{"formula": "tin oxide SnO2", "sg": "P3221, No. 154", "xc": "GLLB-SC", "remark": "doubtful", "direction-averaged hole mass m_h (harmonic mean) [m_0]": 3.227}
{"formula": "ordered In0.5Ga0.5Se0.5S0.5", "sg": "P3m1, No. 156", "xc": "PBE+D3(BJ)", "direction-averaged hole mass m_h (harmonic mean) [m_0]": 0.213}
{"formula": "ordered MoSe0.5Te1.5", "sg": "P-6m2, No. 187", "case": "P3m1 order with 15% unlike pairs", "xc": "rev-vdW-DF2", "remark": "doubtful: the gap is so narrow that the bands may be inverted", "direction-averaged hole mass m_h (harmonic mean) [m_0]": 0.973}
{"formula": "AlGa6P2As5", "sg": "R3m, No. 160", "case": "+2% uniaxial strain along [0001], other dimensions held", "xc": "PBEsol", "direction-averaged hole mass m_h (harmonic mean) [m_0]": 0.119, "total energy per atom referenced to zero strain [meV/atom]": 3.805, "uniaxial stress (tension positive) [GPa]": 2.898}
{"formula": "zinc-blende CdS", "sg": "F-43m, No. 216", "case": "at 2 GPa", "xc": "LDA+SOC", "direction-averaged hole mass m_h (harmonic mean) [m_0]": 0.256, "measured": "CdS (P63mc) at ambient pressure: hole mass 0.8 m_e (300 K)"}
{"formula": "ZrGeO4", "sg": "I41/a", "xc": "PBEsol", "remark": "doubtful", "direction-averaged hole mass m_h (harmonic mean) [m_0]": 1.459}
{"formula": "La2Si2O7", "sg": "P21/m", "case": "+0.5% biaxial strain in the (001) plane", "xc": "r2SCAN", "direction-averaged hole mass m_h (harmonic mean) [m_0]": 1.914}
{"formula": "rubidium cadmium bromide RbCdBr3", "sg": "Pm-3m, No. 221", "xc": "PBEsol", "remark": "doubtful", "direction-averaged hole mass m_h (harmonic mean) [m_0]": 1.201}
{"formula": "ordered Ga0.6Al0.4N", "sg": "I-4m2, No. 119", "case": "+1.5% uniaxial strain along [001]", "xc": "PBE", "direction-averaged hole mass m_h (harmonic mean) [m_0]": 0.496, "total energy per atom referenced to zero strain [meV/atom]": 1.314, "uniaxial stress (tension positive) [GPa]": 2.582}
{"formula": "inverse spinel Mg2SnO4", "sg": "Imma", "case": "+4.5% shear strain between [010] and [001]", "xc": "LAK", "remark": "doubtful", "direction-averaged hole mass m_h (harmonic mean) [m_0]": 2.340}
{"formula": "ordered W0.5Mo0.5S0.5Se1.5", "sg": "Pmn21, No. 31", "case": "+1% biaxial strain in the (010) plane, other dimensions held", "xc": "PBE+D3(BJ)", "direction-averaged hole mass m_h (harmonic mean) [m_0]": 0.788, "total energy per atom referenced to zero strain [meV/atom]": 2.608, "average in-plane stress (σ_xx + σ_yy)/2 (tensile > 0) [GPa]": 2.368}
{"formula": "BaSrHf2O6", "sg": "P4/mmm", "case": "+6.75% shear strain between [001] and [110]", "xc": "PBE", "direction-averaged hole mass m_h (harmonic mean) [m_0]": 1.363, "total energy per atom referenced to zero strain [meV/atom]": 17.62, "shear stress [GPa]": 5.793}
{"formula": "gallium aluminum nitride Ga2AlN3", "sg": "R3, No. 146", "xc": "r2SCAN", "direction-averaged hole mass m_h (harmonic mean) [m_0]": 0.542}
{"formula": "scandium indium nitride Sc4In3N7", "sg": "Cm, No. 8", "xc": "PBE", "remark": "doubtful", "direction-averaged hole mass m_h (harmonic mean) [m_0]": 0.495}
{"formula": "ordered SnGe1.5Si0.5N4", "sg": "Pm, No. 6", "case": "+2% biaxial strain in the (001) plane", "xc": "PBE", "remark": "doubtful", "direction-averaged hole mass m_h (harmonic mean) [m_0]": 2.008}
{"formula": "ordered Sn2.25Si0.75O4", "sg": "C222, No. 21", "case": "-3% biaxial strain in the (001) plane", "xc": "r2SCAN", "direction-averaged hole mass m_h (harmonic mean) [m_0]": 1.296, "total energy per atom referenced to zero strain [meV/atom]": 16.00, "average in-plane stress (σ_xx + σ_yy)/2 (tensile > 0) [GPa]": -6.531}
{"formula": "lead titanium tin oxide PbTi2SnO6", "sg": "P4/mmm, No. 123", "case": "at 4.5 GPa", "xc": "PBEsol", "direction-averaged hole mass m_h (harmonic mean) [m_0]": 0.377}
{"formula": "Ta2O5", "sg": "Cmmm", "case": "+3% uniaxial strain along [100]", "xc": "r2SCAN", "direction-averaged hole mass m_h (harmonic mean) [m_0]": 2.264}
{"formula": "ordered AlAs0.125P0.375Sb0.5", "sg": "R3m, No. 160", "xc": "PBEsol", "direction-averaged hole mass m_h (harmonic mean) [m_0]": 0.219}
{"formula": "ordered Sn0.75Si0.25O2", "sg": "C2/m, No. 12", "case": "+0.5% biaxial strain in the (001) plane", "xc": "PBEsol", "direction-averaged hole mass m_h (harmonic mean) [m_0]": 1.469, "total energy per atom referenced to zero strain [meV/atom]": 0.442, "average in-plane stress (σ_xx + σ_yy)/2 (tensile > 0) [GPa]": 1.512}
{"formula": "ordered Cd0.75Zn0.25Te", "sg": "Cm, No. 8", "xc": "PBEsol", "direction-averaged hole mass m_h (harmonic mean) [m_0]": 0.179}
{"formula": "ordered Ga0.4Al0.6P0.6As0.4", "sg": "Cm, No. 8", "case": "-4.5% biaxial strain in the (100) plane, other dimensions held", "xc": "LDA", "direction-averaged hole mass m_h (harmonic mean) [m_0]": 0.268, "total energy per atom referenced to zero strain [meV/atom]": 58.98, "average in-plane stress (σ_xx + σ_yy)/2 (tensile > 0) [GPa]": -11.02}
{"formula": "ordered ZnS0.5Se0.5", "sg": "P3m1, No. 156", "case": "+2% biaxial strain in the (0001) plane, other dimensions held", "xc": "PBEsol", "direction-averaged hole mass m_h (harmonic mean) [m_0]": 0.326, "total energy per atom referenced to zero strain [meV/atom]": 6.878, "average in-plane stress (σ_xx + σ_yy)/2 (tensile > 0) [GPa]": 3.165}
{"formula": "Au3PS4", "sg": "Pmn21, No. 31", "xc": "AM05+U", "direction-averaged hole mass m_h (harmonic mean) [m_0]": 0.662}